CsNH2SO3 [P21/c] | r2SCAN | electronic permittivity: 2.36 | ionic permittivity: 3.10 | refractive index: 1.54 | birefringence: 0.017 | reflectance below the gap: 0.045 | electronic polarisability: 8.82 Å³ per formula unit
CoS2 [Pa-3] | r2SCAN | mean on site force constant (Co): 163 N/m | mean on site force constant (S): 177 N/m